DFT results

According to r2SCAN + T-matrix and Boltzmann transport, Cr incorporated on the Si sublattice in 3C-SiC [F-43m, #216] (charge +2, no free-carrier scattering, 1e20 defects/cm³, 300 K, relaxation-time approximation) (remark: this method missed its lab check on dopants that give free carriers; the defect's scattering is probably a little low; may not be converged in the phonon mesh) has a phonon frequency at 50% thermal conductivity accumulation of 3.1 THz and a phonon mean free path (MFP) at which cumulative κ reaches 50% of the total of 1000 nm.